First-principles data

We ran HISS on substitutional C on the Si site near the SiO2/4H-SiC(11-20) interface (a-SiO2 side, 0.6 Å from interface 2, local coordination 1 C + 3 O) (remark: one site in one model; the same calculation in HSE06 missed its lab check) and found that its transition level above valence band of 4H-SiC (+2/0) is 0.69 eV.